Ti6ON2 (space group P-31m); r2SCAN; modulus of rigidity: 104 GPa; E-modulus: 265 GPa
CaPdBi (space group Pnma); r2SCAN; modulus of rigidity: 27 GPa; E-modulus: 70 GPa
MgCu2Si2 (space group I4/mmm); r2SCAN; modulus of rigidity: 30.1 GPa; E-modulus: 82.7 GPa
Rb2CoTe3O12 (space group R-3m); r2SCAN+U; modulus of rigidity: 86 GPa; E-modulus: 210 GPa
BiPtTe (space group P-3m1); r2SCAN; modulus of rigidity: 17 GPa; E-modulus: 44 GPa
RaSi2S5 (space group Fd-3m); r2SCAN; modulus of rigidity: 13 GPa; E-modulus: 35 GPa
Sc2HfCo4Ge2Si2 (space group Immm); r2SCAN; modulus of rigidity: 91 GPa; E-modulus: 224 GPa
Mg2AlGe2P5 (space group C222_1); r2SCAN; modulus of rigidity: 38 GPa; E-modulus: 98 GPa
ScZrCu2As3 (space group P6_3mc); r2SCAN; modulus of rigidity: 46 GPa; E-modulus: 121 GPa
CsAuTeS2 (space group C2/m); r2SCAN+rVV10; modulus of rigidity: 7 GPa; E-modulus: 18 GPa
La2Zr3N6 (space group C2/m); r2SCAN; modulus of rigidity: 91 GPa; E-modulus: 230 GPa
α-quartz-type gallium arsenate; r2SCAN+rVV10; modulus of rigidity: 23 GPa; E-modulus: 57 GPa
Na4CuSc2In3ZrS12 (space group P2_1/m); r2SCAN+rVV10; modulus of rigidity: 33 GPa; E-modulus: 84 GPa
KHf2TiN4 (space group Pm); r2SCAN; modulus of rigidity: 99 GPa; E-modulus: 245 GPa
Cs3Cu2Br5 (space group Pnma); r2SCAN+rVV10; modulus of rigidity: 7 GPa; E-modulus: 19 GPa
TiZnGe (space group I4/mmm); r2SCAN; modulus of rigidity: 62 GPa; E-modulus: 158 GPa
KHfZr2O2N2 (space group R3m); r2SCAN; modulus of rigidity: 92 GPa; E-modulus: 232 GPa
Pd6AuAl (space group Cmcm); r2SCAN; modulus of rigidity: 50 GPa; E-modulus: 138 GPa
ordered In0.75Ga0.25P (space group P-4m2); r2SCAN+rVV10; modulus of rigidity: 38 GPa; E-modulus: 97 GPa
Sr7LaMnNb15O48 (space group P1); r2SCAN; modulus of rigidity: 66 GPa; E-modulus: 169 GPa
Cu2Be3O5 (space group I-4m2); r2SCAN+U; modulus of rigidity: 76 GPa; E-modulus: 202 GPa
Sc6O5F8 (space group Cm); r2SCAN+rVV10; modulus of rigidity: 14 GPa; E-modulus: 39 GPa
LiInSeS (space group C2/m); r2SCAN+rVV10; modulus of rigidity: 14 GPa; E-modulus: 36 GPa
RbY2Th6Al14Te2 (space group R-3m); r2SCAN; modulus of rigidity: 45 GPa; E-modulus: 111 GPa
YHf2Ta6N10 (space group Pm); r2SCAN; modulus of rigidity: 163 GPa; E-modulus: 404 GPa
BaNiO2 (space group P3_121); r2SCAN+U; modulus of rigidity: 35 GPa; E-modulus: 92 GPa
CaNi4B (space group P6/mmm); PBEsol; modulus of rigidity: 69 GPa; E-modulus: 180 GPa
Ag4Hg4V3O12(PO4) (space group C2); r2SCAN; modulus of rigidity: 12 GPa; E-modulus: 35 GPa
Na2Ni2C6O15 (space group R-3c); r2SCAN+U; modulus of rigidity: 11 GPa; E-modulus: 31 GPa
KPtVS4 (space group P4_2/mnm); r2SCAN+rVV10; modulus of rigidity: 9 GPa; E-modulus: 24 GPa
Co7Ge2 (space group Cmcm); r2SCAN; modulus of rigidity: 62 GPa; E-modulus: 168 GPa
MnCu7 (space group Fm-3m); r2SCAN; modulus of rigidity: 57 GPa; E-modulus: 151 GPa